Computed values

1. ordered Hf0.25Zr0.75O2 (space group C222): PBEsol ΔE_f -3.55 eV per atom
2. AuH4CoO4 (space group P-1), nanosheet, 1 layer: rVV10 valence band maximum below the vacuum level 3.57 eV